ωB97M-V//ωB97X-D3(BJ) predicts that gaseous Zr(SH) (name: (sulfanyl)zirconium) (remark: spin-contaminated) has a Zr-centred 5s character of the orbital holding the additional electron in the structurally rearranged anion of 50 %, a Zr-centred 4d character of the orbital holding the additional electron in the structurally rearranged anion of 26 %, a S-centred 3p character of the orbital holding the additional electron in the structurally rearranged anion of 4 %, a residual weight of the rearranged anion's excess-electron orbital after projection onto the occupied free-atom shells of 16 % and an rms radius of the added electron's orbital after rearrangement of the anion of 2.1 Å.